DFT results

amorphous InGaZnO4 (cooled at 3 K/ps), O atom (neighbours Ga at 1.88 Å (which has 5 O), Zn at 1.97 Å (4 O), Zn at 2.12 Å (4 O), Zn at 2.13 Å (4 O)), defect-free, quenched sample 1, 1 eV broadening, energy scale calibrated to ZnO's measured peak by LAK with a full core hole on r²SCAN geometries (remark: such values missed their lab check; a learned potential made the glass) -> O K-edge absorption threshold (taken at a cross-section of 0.25 Mb) 532.39 eV, centre of gravity of the oxygen K-edge X-ray absorption spectrum over 528–548 eV 538.44 eV, oxygen K-edge absorption peak energy (1st of 4 peaks) 534.1 eV, energy of the 2nd of 4 maxima in the oxygen K-edge X-ray absorption spectrum 537.6 eV, position of the 3rd of 4 oxygen K-edge X-ray absorption peaks 540.4 eV, energy of the 4th of 4 peaks in the oxygen K-edge X-ray absorption spectrum 543.4 eV